{"formula": "monoclinic Hg2Mg2STe3", "sg": "Pm", "xc": "LDA", "remark": "doubtful: it includes the strain energy of another functional's geometry", "energy of mixing ΔE_mix (reference states: Mg4STe3 and Hg4STe3, both in space group R3m) [meV per atom]": 6.566}